Calculated properties

## Ta2TiCo9 (P-3m1)
SevenNet-l3i5 (machine-learned potential) results
enthalpy of formation: -0.28 eV atom⁻¹

## Hf2Si4C5 (R-3m)
optB88-vdW results
remark: doubtful: it includes the strain energy of another functional's geometry
enthalpy of formation: -0.24 eV atom⁻¹